DFT results

C at the Cu(111)/β-Si₃N₄(0001) coincidence interface, Γ = 1/0.50 atoms/nm², 9:1 interface supercell, twisted by 0°, Si₃N₄ lattice strained -0.3% and -0.3%; RPBE (remark: not checked against measurements; an idealized interface, with no sites tried inside the Si3N4); lowest segregation energy, referenced to an interstitial site in bulk Cu (negative values favour segregation): -1.00 eV
Cu (fcc) sigma-3 (111)[1-10] symmetric tilt grain boundary containing B, substitutional for Cu in the GB plane, 0.66 nm² per solute; r2SCAN (remark: this method missed its lab check); energy of the segregated solute minus that of the solute on an interstitial site in bulk Cu: 0.11 eV
N segregant at the Ta-terminated Cu(111)/WC-type TaN(0001) coincidence interface, substituting for Cu 0.2 Å from the interface plane, one solute atom per 0.66 nm², matched at 4:3 surface cells, rotated by 30°, TaN strained by -0.6% and -0.6%; r2SCAN (remark: not checked against measurements; an idealized interface, with no sites tried inside the TaN); energy of the segregated solute minus that of the solute on an interstitial site in bulk Cu: -1.20 eV
N at the coincidence interface between Cu(111) and N-terminated TiN(111), Γ = 1/0.66 atoms/nm², 4:3 interface supercell, twisted by 30°, TiN lattice strained -2.4% and -2.4%; r2SCAN (remark: not checked against measurements; an idealized interface, with no sites tried inside the TiN); lowest segregation energy, referenced to an interstitial site in bulk Cu (negative values favour segregation): -0.04 eV
C at the coincidence interface of Cu(111) with Al-terminated wurtzite AlN(0001), one solute atom per 0.72 nm², matched at 13:9 surface cells, rotated by 13.9°, AlN strained by -2.2% and -2.2%; PBEsol (remark: not checked against measurements; an idealized interface, with no sites tried inside the AlN); lowest segregation energy, referenced to an interstitial site in bulk Cu (negative values favour segregation): -0.57 eV
N at the coincidence interface of Cu(111) with O-terminated α-quartz SiO2(0001), substituting on the most open Cu site, one solute atom per 0.66 nm², matched at 4:1 surface cells, rotated by 0°, SiO2 strained by 2.8% and 2.8%; r2SCAN (remark: not checked against measurements; an idealized interface, with no sites tried inside the SiO2; the solute relaxes over 1 Å off that site); energy of the segregated solute minus that of the solute on an interstitial site in bulk Cu: -0.41 eV
C-doped Cu(111)/bcc Ta(110) coincidence interface, solute coverage 1 atom per 0.78 nm², 14:10 coincidence cell, 10.2° rotation, Ta strained 3.1% and -2.7%; r2SCAN (remark: not checked against measurements; an idealized interface, with no sites tried inside the Ta); lowest segregation energy, referenced to an interstitial site in bulk Cu (negative values favour segregation): -3.35 eV
N at the Cu(111)/Ru(0001) coincidence interface, solute coverage 1 atom per 0.72 nm², 13:12 coincidence cell, 16.1° rotation, Ru strained -2.7% and -2.7%; RPBE (remark: not checked against measurements; an idealized interface, with no sites tried inside the Ru); lowest segregation energy, referenced to an interstitial site in bulk Cu (negative values favour segregation): -1.75 eV
O at the Cu(111)/Ti(0001) coincidence interface, solute coverage 1 atom per 0.66 nm², 4:3 coincidence cell, 30° rotation, Ti strained -0.6% and -0.6%; r2SCAN (remark: not checked against measurements; an idealized interface, with no sites tried inside the Ti); lowest segregation energy, referenced to an interstitial site in bulk Cu (negative values favour segregation): -4.62 eV